First-principles data

formula & symmetry & functional & remark & energy relative to the composition-weighted average of Sc2FeZnC and Sc2FeZnB in their P4/mmm forms [meV atom⁻¹] \\
\hline
monoclinic Zn3Fe3Sc6BC2 & C2/m, #12 & GAM & doubtful: it includes the strain energy of another functional's geometry & 5.253 \\